DFT results

Within ωB97X-D3(BJ), the gas-phase oxidative addition Pt(CH3)2(cod) + PH3 -> PtH(CH3)2(PH2)(cod) (cod = 1,5-cyclooctadiene) (cod: 1,5-cyclooctadiene) (remark: a species has a lower, rearranged form; the path may end in a higher isomer of the product) is found to have a P-H distance (broken bond, in the product) of 4.02 Å, a P-H Mayer bond order (broken bond, in the product) of 0.11, a Pt-P distance (new bond in the product) of 2.44 Å, a Pt-P Mayer bond order (new bond in the product) of 0.83, a Pt-H distance (new bond in the product) of 1.60 Å and a Pt-H Mayer bond order (new bond in the product) of 0.73.